Q: What does HSE06 (CP2K, on relaxed structures) give for H hopping along O-Si⁴⁺-O in amorphous SiO2, model A (around 40: Si-O-Si 128° and 128°) with charge +1?
A: The formation energy relative to the equally charged host, with the atom's chemical potential taken in crystalline Si is -5.16 eV and the E_final − E_initial for the jump is 0.530 eV.

Task: estimate the the mean of r2SCAN and BEEF-vdW result for O* on +2%-strained Al_ML/Mo/Al(111).
Answer: E_ads(O) at 1/4 ML -4.24 eV, adsorption energy of oxygen on increasing the coverage from 1/4 to 1/2 ML -4.55 eV, work-function change Δφ at 1/4 monolayer -0.07 eV, ν(O–surface) at 1/4 ML coverage 366 cm⁻¹ and energy cost of switching the first and second atomic layers with O on the surface 0.99 eV/atom

Task: estimate the BEEF-vdW (Quantum ESPRESSO) result for O2 on O-precovered 1 ML Re/V(110) (3/4 ML O, -2.5% strain).
Answer: activation energy for O2 dissociation 0.35 eV and O2 dissociative chemisorption energy -3.60 eV

Task: estimate the HSE result for Si hopping along O-Si⁴⁺-NH(for O) at a rough Si(001)/SiO2 interface (around 32: Si-O-Si 163° and 128°) at +3.9% strain with charge +2.
Answer: formation energy relative to the equally charged host, with the atom's chemical potential taken in crystalline Si 2.90 eV, E_final − E_initial for the jump -1.20 eV and diffusion barrier 0 eV

Q: What does CCSD(T) at the basis limit give for the insertion of SnCl(PH2) into H3Sn-NH2?
A: The E(separated reactants) − E(complex) is 104.17 kJ/mol, the barrier to insertion is -6.50 kJ/mol and the net energy change from reactants to products is -90.36 kJ/mol.

Task: estimate the PET-MAD (a learned potential) result for Ga migrating along the Si⁰–Si³⁺–O path at the Si(110)/SiO2 interface (model A, entry 34, Si–Si distance 2.42 Å, Si–O–Si angle 143°) under -1.2% strain.
Answer: E_final − E_initial for the jump 1.08 eV and diffusion barrier 1.87 eV

Q: What does a tunnelling model on HSE06 with spin–orbit coupling give for the B-for-Si substitution in layer 2 of a-Ti0.50(Si,Ge)0.50/Si0.5Ge0.5 interface sample 4 (site 1, NN: 3 Ge + 1 Si)?
A: The log₁₀[ρc/(Ω cm²)] is -8.94.

Q: What does a tunnelling model on r2SCAN (VASP, unrelaxed) give for an amorphous Ti0.50(Si,Ge)0.50 contact to Si0.5Ge0.5 with Ge replaced by S in the film (site 1 of wide sample 3, neighbors: 5 Ti, 1 Ge)?
A: The log₁₀[ρc/(Ω cm²)] is -9.00.

Task: estimate the PET-MAD (a learned potential, unrelaxed) result for the Ga_Si defect with 2 Ge and 2 Si in its coordination shell at site 1 in plane 4 of the Si0.5Ge0.5/a-Ti0.50(Si,Ge)0.50 junction (wide sample 7).
Answer: segregation energy relative to the bulk -0.000894 eV

Q: What does CCSD(T) at the basis limit give for the reaction in which SiHCl inserts into the bond between Cl2HSi and NH2?
A: The E(separated reactants) − E(complex) is 72.59 kJ/mol, the barrier to insertion is -19.99 kJ/mol and the net energy change from reactants to products is -176.28 kJ/mol.

Task: estimate the HSE06 (VASP) result for O2 on Ru(0001) precovered with 1/2 ML O.
Answer: activation energy for O2 dissociation 0.88 eV, O2 dissociative chemisorption energy -3.30 eV and Φ before O2 adsorption 6.03 eV

Task: estimate the PET-MAD (a learned potential) result for a Σ11(113) grain boundary in Cu with its roomy atom taken out and its tight atom taken out, in a 2-fold cell.
Answer: grain boundary segregation energy per defect -1.16 eV and excess volume ΔV/A 0.142 angstrom

Q: What does kinetic Monte Carlo on PET-MAD (a learned potential) give for the rhodium (111) surface with adsorbed O from an O2 exposure of 100 × 10⁻⁶ Torr·s at 700 K?
A: The θO is 0.72 ML.

Q: What does the mean of r2SCAN and BEEF-vdW give for oxygen on the (0001) face of cobalt subjected to -4.5% strain?
A: The E_ads(O) at 1/4 ML is -2.33 eV, the adsorption energy of oxygen on increasing the coverage from 1/4 to 1/2 ML is -1.28 eV, the energy of adsorption of additional oxygen from 1/2 up to 1 monolayer coverage is -0.174 eV, the work-function change Δφ at 1/4 monolayer is 0.90 eV, the ν(O–surface) at 1/4 ML coverage is 537 cm⁻¹ and the energy cost of switching the first and second atomic layers with O on the surface is 0.00 eV/atom.

Q: What does kinetic Monte Carlo on r2SCAN (VASP) give for oxygen on a monolayer of Pd on Au(111), after 3 L of O2 at 350 K?
A: The θO is 0.063 ML.

Task: estimate the kinetic Monte Carlo on PET-MAD (a learned potential) result for oxygen adsorbed on a single atomic layer of platinum on iridium (111) after a dose of 1000 langmuir of O2 at 250 kelvin.
Answer: θO 0.51 ML

Task: estimate the HSE06 (VASP, on relaxed structures) result for Si migration along the Si¹⁺–O–Si³⁺ path at the Si(110)/SiO2 interface under +3.2% strain (model C, across 29, ∠Si–O–Si = 144°).
Answer: energy of formation relative to the atom in the silicon crystal 2.29 eV and E_final − E_initial for the jump 0.870 eV

Q: What does a tunnelling model on r2SCAN (VASP, relaxed) give for the selenium dopant replacing silicon at film site 13, next to 6 Ti and 1 Si atoms, in sample 8 of an amorphous Ti0.50Si0.50 contact to silicon?
A: The log₁₀[ρc/(Ω cm²)] is -9.14.

Q: What does HSE give for B migration along the O–Si⁴⁺–O path in a-SiO2 containing an oxygen vacancy (around site 102, Si–O–Si angles 141° and 162°)?
A: The E_final − E_initial for the jump is -0.447 eV and the diffusion barrier is 2.17 eV.

Task: estimate the r2SCAN (VASP, relaxed, k points: 4) result for the In_Si defect with 2 Ge and 2 Si in its coordination shell at site 1 in plane 3 of the Si0.5Ge0.5/a-Ti0.50(Si,Ge)0.50 junction (wide sample 1).
Answer: segregation energy relative to the bulk -0.183 eV, change in electron Schottky barrier height 0.207 eV and added volume ΔV from the dopant 7.06 Å^3

Task: estimate the r2SCAN (VASP, relaxed, arrangements: 3) result for the As diffusion step at the (001) Si/SiO2 boundary (structure B, path Si³⁺→O→Ge-substituted Si³⁺ site, across #6, Si-O-Si = 137°).
Answer: energy of formation relative to the atom in the silicon crystal 4.13 eV and E_final − E_initial for the jump -0.554 eV

Q: What does PET-MAD (a learned potential) give for oxygen adsorbed on Cd(0001)?
A: The E_ads(O) at 1/4 ML is -2.07 eV, the adsorption energy of oxygen on increasing the coverage from 1/4 to 1/2 ML is -2.03 eV, the energy of adsorption of additional oxygen from 1/2 up to 1 monolayer coverage is 0.358 eV and the ν(O–surface) at 1/4 ML coverage is 305 cm⁻¹.

Q: What does PET-MAD (a learned potential, grain ang: 16) give for the Ru (10-13) grain boundary with substitutional S at both the loose and tight sites?
A: The grain boundary segregation energy per defect is -0.7 eV and the excess volume ΔV/A is 1.09 angstrom.

Task: estimate the PET-MAD (a learned potential) result for a (10-13) grain boundary in Ru with O for its roomy atom and S for its tight atom.
Answer: grain boundary segregation energy per defect -0.463 eV, interfacial energy of the grain boundary -0.0436 J m⁻² and excess volume ΔV/A 1.15 angstrom

Task: estimate the r2SCAN (VASP, relaxed, force limit: 0.01, k points: 4) result for P for Si in plane 5 (site 1, with 1 Ge and 3 Si as neighbours) at a contact of amorphous Ti0.62(Si,Ge)0.38 on Si0.5Ge0.5, sample 3.
Answer: segregation energy relative to the bulk -0.714 eV, change in electron Schottky barrier height -0.665 eV and added volume ΔV from the dopant -2.33 Å^3

Q: What does r2SCAN (CP2K, on a learned potential's structure) give for Ca moving from one O to the next past their shared Si⁴⁺ in model A of non-crystalline SiO2 (around site 1, with Si-O-Si angles of 119° and 138°)?
A: The E_final − E_initial for the jump is -0.00249 eV and the diffusion barrier is 0.0671 eV.

Task: estimate the HSE result for the SiO2/Si(110) interface (structure D) with Ge moving from O via Si⁴⁺ to O-site Se (around site 12, Si-O-Si bridge angles 128° and 127°).
Answer: energy of formation relative to the atom in the silicon crystal 3.51 eV and E_final − E_initial for the jump -0.542 eV

Q: What does r2SCAN (our DFT code, unrelaxed) give for substitutional P on Si site 12, coordinated by 7 Ti and 1 Si, on the film side of the interface between Si and amorphous Ti0.50Si0.50 (wide sample 1)?
A: The segregation energy relative to the bulk is -1.05 eV and the change in electron Schottky barrier height is -0.00893 eV.

Task: estimate the r²SCAN result for B_Si at the a-Zr0.50Si0.50/Si contact (sample 2, plane 2, site 2, neighbours: 1 Zr, 4 Si).
Answer: added volume ΔV from the dopant -19.9 Å^3, energy change remaining after removal of the dopant 0.11 eV and absolute value of the volume change that persists after the dopant is removed 8.5 Å^3

Task: estimate the r2SCAN (our DFT code) result for chemisorbed oxygen on Rh/Ir(111) capped with one monolayer of Ir (remark: may be unconverged).
Answer: work-function change Δφ at 1/4 monolayer 0.42 eV

Task: estimate the PET-MAD (a learned potential) result for a Σ13(510) grain boundary in Cu, second form, with C for its roomy atom.
Answer: grain boundary segregation energy per defect -0.79 eV, interfacial energy of the grain boundary 0.649 J m⁻² and excess volume ΔV/A 0.377 angstrom

Q: What does PET-MAD (a learned potential) give for B hopping along Ge(for Si⁰)-Si³⁺-O at a Si(110)/SiO2 interface, model E (entry 1: Si-Si 2.34 Å, Si-O-Si 115°) at -3.0% strain with charge +1?
A: The E_final − E_initial for the jump is -0.246 eV and the diffusion barrier is 1.21 eV.